compound, symmetry, system, theory, remark, result
BaSe3, P-421m, "barium-site vacancy (VBa), in the growth that favours it most", r²SCAN+rVV10 with HSE06 band edges, further charges may be stable, "defect formation energy ΔH_D,q (q = +4, E_F = E_V) 2.55 eV; defect formation energy ΔH_D,q (q = +2, E_F = E_V) 2.08 eV; defect formation energy ΔH_D,q (q = 0, E_F = E_V) 1.90 eV; defect formation energy ΔH_D,q (q = -2, E_F = E_V) 2.91 eV"
W2Sr3O9, C2/c, "oxygen interstitial (O_i), in the growth that favours it most", r²SCAN with HSE06 band edges, -, "defect formation energy ΔH_D,q (q = +4, E_F = E_V) -1.98 eV; defect formation energy ΔH_D,q (q = +3, E_F = E_V) -1.38 eV; defect formation energy ΔH_D,q (q = +2, E_F = E_V) -0.15 eV; defect formation energy ΔH_D,q (q = +1, E_F = E_V) 1.33 eV; defect formation energy ΔH_D,q (q = 0, E_F = E_V) 2.58 eV; defect formation energy ΔH_D,q (q = -1, E_F = E_V) 4.80 eV"
Hf2CuLaN4, Cmcm, "lanthanum on the hafnium site (LaHf), in equilibrium with the phases into which the crystal would decompose", r²SCAN with HSE06 band edges, -, "defect formation energy ΔH_D,q (q = 0, E_F = E_V) 1.72 eV; defect formation energy ΔH_D,q (q = -1, E_F = E_V) 1.72 eV"
ordered In0.75Al0.25Sb, P-43m, "antimony on the aluminum site (SbAl), in the growth that favours it most", r²SCAN+rVV10 with HSE06 band edges, -, "defect formation energy ΔH_D,q (q = +2, E_F = E_V) 0.56 eV; defect formation energy ΔH_D,q (q = +1, E_F = E_V) 0.85 eV; defect formation energy ΔH_D,q (q = 0, E_F = E_V) 1.51 eV; defect formation energy ΔH_D,q (q = -1, E_F = E_V) 2.79 eV"
ErPrH2Cl4, P-6m2, "substitutional magnesium impurity at the praseodymium site (MgPr), in equilibrium with the phases into which the crystal would decompose", r²SCAN+rVV10 with HSE06 band edges, further charges may be stable, "defect formation energy ΔH_D,q (q = +1, E_F = E_V) 1.09 eV; defect formation energy ΔH_D,q (q = -1, E_F = E_V) 5.02 eV"
ordered Mg0.25Zn0.75S, I-42m, "substitutional aluminum impurity at the zinc site (AlZn), site 2b at 0 0 0.5, in the growth that favours it most", r²SCAN with HSE06 band edges, -, "defect formation energy ΔH_D,q (q = +1, E_F = E_V) -2.25 eV; defect formation energy ΔH_D,q (q = 0, E_F = E_V) 1.32 eV; defect formation energy ΔH_D,q (q = -1, E_F = E_V) 5.04 eV"
monoclinic GeP, -, "substitutional carbon impurity at the phosphorus site (CP), site 4i at 0.34 0 0.32, in the growth that favours it most", r²SCAN+rVV10 with HSE06 band edges, -, "defect formation energy ΔH_D,q (q = +1, E_F = E_V) 3.20 eV; defect formation energy ΔH_D,q (q = 0, E_F = E_V) 2.42 eV; defect formation energy ΔH_D,q (q = -1, E_F = E_V) 2.74 eV"
Mg3CaGeN4, Cm, "substitutional lithium impurity at the calcium site (LiCa), in equilibrium with the phases into which the crystal would decompose", r²SCAN with HSE06 band edges, further charges may be stable, "defect formation energy ΔH_D,q (q = 0, E_F = E_V) 2.18 eV; defect formation energy ΔH_D,q (q = -1, E_F = E_V) 2.86 eV"
ordered In0.875Al0.125As, F-43m, "interstitial hydrogen atom (H_i), in the growth that favours it most", r²SCAN+rVV10 with HSE06 band edges, further charges may be stable, "defect formation energy ΔH_D,q (q = +1, E_F = E_V) 1.24 eV; defect formation energy ΔH_D,q (q = -1, E_F = E_V) 2.62 eV"
ScCuSrSe2S, Cmcm, "substitutional lanthanum impurity at the strontium site (LaSr), in the growth that favours it most", r²SCAN with HSE06 band edges, further charges may be stable, "defect formation energy ΔH_D,q (q = +1, E_F = E_V) -0.72 eV; defect formation energy ΔH_D,q (q = 0, E_F = E_V) 0.87 eV"
corundum-type Nb2Mg4O9, -, "substitutional aluminum impurity at the magnesium site (AlMg), site 4d at 1/3 2/3 0.31, in the growth that favours it most", r²SCAN with HSE06 band edges, further charges may be stable, "defect formation energy ΔH_D,q (q = +1, E_F = E_V) -3.40 eV; defect formation energy ΔH_D,q (q = 0, E_F = E_V) 0.84 eV"
CuYSe2, P2/m, "yttrium on the copper site (YCu), in the growth that favours it most", r²SCAN with HSE06 band edges, further charges may be stable, "defect formation energy ΔH_D,q (q = +2, E_F = E_V) 1.32 eV; defect formation energy ΔH_D,q (q = +1, E_F = E_V) 2.75 eV"
CaGe2O5, Pbam, "N on O's site, site 4h at 0.16 0.07 0.5, in the growth that favours it most", r²SCAN with HSE06 band edges, further charges may be stable, "defect formation energy ΔH_D,q (q = 0, E_F = E_V) 2.41 eV; defect formation energy ΔH_D,q (q = -1, E_F = E_V) 5.03 eV"
BaCa5Te6, C2/m, "I on Te's site, site 8j at 0.24 0.33 0.74, in the growth that favours it most", r²SCAN+rVV10 with HSE06 band edges, further charges may be stable, "defect formation energy ΔH_D,q (q = +1, E_F = E_V) -1.90 eV; defect formation energy ΔH_D,q (q = 0, E_F = E_V) 0.32 eV"
Ba5Pt2O9, P321, "interstitial H, in the growth that favours it most", r²SCAN with HSE06 band edges, -, "defect formation energy ΔH_D,q (q = +1, E_F = E_V) -0.70 eV; defect formation energy ΔH_D,q (q = 0, E_F = E_V) 1.41 eV; defect formation energy ΔH_D,q (q = -1, E_F = E_V) 3.52 eV"
As2Se3, P-1, "arsenic interstitial (As_i), in the growth that favours it most", r²SCAN+rVV10 with HSE06 band edges, -, "defect formation energy ΔH_D,q (q = +3, E_F = E_V) 1.27 eV; defect formation energy ΔH_D,q (q = +2, E_F = E_V) 1.19 eV; defect formation energy ΔH_D,q (q = +1, E_F = E_V) 0.71 eV; defect formation energy ΔH_D,q (q = 0, E_F = E_V) 1.56 eV; defect formation energy ΔH_D,q (q = -1, E_F = E_V) 2.51 eV"
ordered Ga0.875Al0.125P, F-43m, "aluminum-site vacancy (VAl), in the growth that favours it most", r²SCAN with HSE06 band edges, further charges may be stable, "defect formation energy ΔH_D,q (q = +1, E_F = E_V) 2.03 eV; defect formation energy ΔH_D,q (q = 0, E_F = E_V) 3.51 eV; defect formation energy ΔH_D,q (q = -1, E_F = E_V) 4.21 eV; defect formation energy ΔH_D,q (q = -2, E_F = E_V) 5.27 eV; defect formation energy ΔH_D,q (q = -3, E_F = E_V) 6.60 eV"
3R-GaAgO2, -, "substitutional carbon impurity at the oxygen site (CO), in equilibrium with the phases into which the crystal would decompose", r²SCAN with HSE06 band edges, further charges may be stable, "defect formation energy ΔH_D,q (q = +4, E_F = E_V) 6.29 eV; defect formation energy ΔH_D,q (q = +3, E_F = E_V) 6.64 eV; defect formation energy ΔH_D,q (q = +2, E_F = E_V) 7.28 eV; defect formation energy ΔH_D,q (q = +1, E_F = E_V) 7.88 eV; defect formation energy ΔH_D,q (q = 0, E_F = E_V) 8.67 eV; defect formation energy ΔH_D,q (q = -1, E_F = E_V) 10.32 eV"
ZrCuKSe3, Cmcm, "interstitial hydrogen atom (H_i), in the growth that favours it most", r²SCAN with HSE06 band edges, -, "defect formation energy ΔH_D,q (q = +1, E_F = E_V) 1.22 eV; defect formation energy ΔH_D,q (q = -1, E_F = E_V) 2.52 eV"
Mo2Ta2O11, R-3m, "oxygen-site vacancy (VO), site 18h at 0.16 0.84 0.08, in the growth that favours it most", r²SCAN+rVV10 with HSE06 band edges, further charges may be stable, "defect formation energy ΔH_D,q (q = +2, E_F = E_V) -4.21 eV; defect formation energy ΔH_D,q (q = +1, E_F = E_V) -0.91 eV"
Ga2CuAgO4, P-6m2, "silver-site vacancy (VAg), in the growth that favours it most", r²SCAN with HSE06 band edges, further charges may be stable, "defect formation energy ΔH_D,q (q = -1, E_F = E_V) 1.39 eV"
Dy3CuGeSe7, P63, "Dy on Cu's site, in the growth that favours it most", r²SCAN with HSE06 band edges, further charges may be stable, "defect formation energy ΔH_D,q (q = +2, E_F = E_V) -0.14 eV; defect formation energy ΔH_D,q (q = 0, E_F = E_V) 3.55 eV"
GeTe2O6, P21/c, "substitutional promethium impurity at the tellurium site (PmTe), in the growth that favours it most", r²SCAN with HSE06 band edges, further charges may be stable, "defect formation energy ΔH_D,q (q = +2, E_F = E_V) 0.80 eV; defect formation energy ΔH_D,q (q = +1, E_F = E_V) 2.09 eV; defect formation energy ΔH_D,q (q = 0, E_F = E_V) 3.82 eV; defect formation energy ΔH_D,q (q = -1, E_F = E_V) 5.36 eV"
antiperovskite BiMg3N, -, "nitrogen on the bismuth site (NBi), in the growth that favours it most", r²SCAN with HSE06 band edges, -, "defect formation energy ΔH_D,q (q = +2, E_F = E_V) 2.32 eV; defect formation energy ΔH_D,q (q = +1, E_F = E_V) 2.69 eV; defect formation energy ΔH_D,q (q = 0, E_F = E_V) 2.79 eV; defect formation energy ΔH_D,q (q = -1, E_F = E_V) 4.40 eV; defect formation energy ΔH_D,q (q = -2, E_F = E_V) 6.28 eV"